Simulation summary

- GeAs4Se8 (F-43m): r2SCAN+rVV10 magnetization M 0.00 μ_B/atom
- CuAlSi2As4 (Pc): r2SCAN K0 82 GPa
- MgAlNOF6 (Ima2): the Bethe-Salpeter equation for an X-ray absorption spectrum (on r2SCAN's bands) Bethe–Salpeter O 1s photoabsorption cross section at the lowest-energy peak 6.46 Mb
- MnAu intermetallic (P4/mmm): PBEsol smallest principal value of the phonon-limited resistivity tensor at 300 K 18.68 micro-ohm cm, magnitude of the mean spin polarization P of the phonon-limited conductivity 0.00 %, maximum current spin polarization in any direction (electron–phonon scattering only) 0.00 %
- yttrium zirconium rhodium nitride Y4ZrRh2N (C2/c), (31-1) slab: PBEsol surface energy per unit area 1.41 J m-2
- Tb2Fe12As7 (P-6), (12-30) surface: r2SCAN surface energy per unit area 1.20 J m-2
- Ba2BiCdO6 (R-3): r2SCAN+rVV10 ΔEf -1.91 eV/atom
- CaCuSF (P4/nmm): r2SCAN κL along the highest-κ direction at 300 K (r2SCAN, BTE) 2.49 W/(m·K)
- potassium yttrium cadmium telluride KYCd2Te4 (P-3m1), (11-21) slab: r2SCAN+rVV10 surface energy per unit area 0.50 J m-2
- MgGe4S2 (P-3m1): HSE06+D3 ΔEf -0.56 eV/atom
- TaFeAs (F-43m): r2SCAN calculated VBM–CBM gap 1.16 eV
- Co3Mn7O11 (P21), temperature: 300: r2SCAN+U (remark: without scattering by spins) lattice thermal conductivity along the most conductive direction at 300 K (BTE, r2SCAN+U) 4.21 W/(m·K), average κL at 300 K without isotope scattering (r2SCAN+U, phonon BTE) 3.26 W/(m·K), κph,a (300 K, r2SCAN+U BTE) 2.81 W/(m·K), lattice thermal conductivity along the b axis at 300 K (BTE, r2SCAN+U) 4.21 W/(m·K), lattice thermal conductivity along the c axis at 300 K (BTE, r2SCAN+U) 2.77 W/(m·K)
- Zr8O15 (P1): HSE06 calculated VBM–CBM gap 1.97 eV
- TiNb2C3 (I4/mmm): linear response in r2SCAN total EPC strength 0.68
- strontium nickel hydride SrNiH3 (P6_3/mmc), (11-20) slab, treated as non-magnetic: r2SCAN surface energy per unit area 0.86 J m-2
- niobium molybdenum oxide Nb2MoO8 (P2_1/c): HSE06 calculated lowest direct bandgap 1.44 eV
- niobium cobalt boride Nb2CoB2 (P4/mbm), (100) slab: r2SCAN work function Φ 4.41 eV
- ZnIn2SnP4 (I-4): r2SCAN+rVV10 K0 73 GPa
- GdYH2O2 (P4/nmm): r2SCAN K0 124 GPa
- Pm2GeO5 (P2_1/c): HSE06 (remark: 4f levels left out) calculated lowest direct bandgap 5.67 eV
- TlSr2LaHf2Zr2O12 (P1): r2SCAN magnetization M 0.00 μ_B/atom
- Ti5Pt3 (P63/mcm), (10-11) surface: r2SCAN work function Φ 3.75 eV
- Mg4Pd4GeSb3 (P-43m): r2SCAN+rVV10, for the best-conducting or the mean polarisation first plasmon energy Ep (best-conducting or mean polarisation) 2.35 eV
- IrAlSi (Aea2), temperature: 300, carriers: holes, doping: 19: AMSET in r2SCAN with spin-orbit coupling μp at 300 K from AMSET 1399 cm² V⁻¹ s⁻¹, AMSET-predicted Seebeck coefficient α at nh = 10¹⁹ cm⁻³ and T = 300 K 84 μV/K, AMSET power factor S²σ at optimal hole doping at 300 K 10.9 μW/(cm K²)
- europium tantalum oxide Eu3Ta2O8 (I4_1/a): r2SCAN maximum on-site magnetic moment 6.74 μB, magnetisation μ0M 1.33 T, lowest energy among non-FM spin configurations, referenced to FM 2 meV per magnetic atom
- BeSiP2 (Pmc21), temperature: 300: r2SCAN κL along the highest-κ direction at 300 K (r2SCAN, BTE) 136.19 W/(m·K), direction-averaged phonon thermal conductivity of the isotopically pure crystal at 300 K from the Boltzmann transport equation with r2SCAN 113.04 W/(m·K), four-phonon contribution to the total scattering rate of heat-carrying phonons at 300 K (BTE, r2SCAN) 5.1 %, Λ50 at 300 K (phonon BTE, r2SCAN) 292.8 nm, lattice thermal conductivity along the a axis at 300 K from the Boltzmann transport equation with r2SCAN 136.19 W/(m·K), lattice thermal conductivity along the b axis at 300 K (BTE, r2SCAN) 98.15 W/(m·K)
- calcium lanthanum cerium nitride CaLa2CeN4 (C2/m), (31-1) slab: r2SCAN surface energy per unit area 0.71 J m-2
- actinium aluminum oxide AcAlO3 (Pm-3m): HSE06 calculated lowest direct bandgap 5.60 eV, calculated Eg^SOC 5.43 eV, D_calc 8.79 g/cm³, E_hull (compound itself excluded from the hull) -95 meV per atom
- NiAs-type scandium monotelluride: r2SCAN+rVV10 K0 70 GPa
- hafnium aluminum carbide Hf3Al3C (Fd-3m): r2SCAN magnetization M 0.00 μ_B/atom
- lithium magnesium gallium telluride LiMg2GaTe4 (I-42m): r2SCAN shear modulus μ 14 GPa, Young's modulus E 36 GPa
- MgAl2SiSb4 (I-42m), temperature: 300: Boltzmann equation in PET-MAD, on a structure that the potential relaxed and DFT didn't relative coherence contribution to the lattice thermal conductivity at 300 K (BTE, machine-learned potential) 0.29 %, MLIP-BTE ratio of four-phonon to total scattering for heat-conducting modes at T = 300 K 14.8 %, κ-weighted median phonon MFP (MLIP, BTE, 300 K) 313.5 nm, a-axis lattice thermal conductivity at 300 K (BTE, machine-learned potential) 18.87 W/(m·K), BTE-calculated LTC along the b axis at 300 K using a machine-learning force field (MLFF) 18.87 W/(m·K), c-axis lattice thermal conductivity at 300 K from the Boltzmann transport equation with a machine-learned potential 17.36 W/(m·K)